First-principles data

When monoclinic Cd2MgWO6 in #14 is calculated with r2SCAN meta-GGA, the mean distance from the Cd site to its 8 nearest neighbours is 2.484 Å.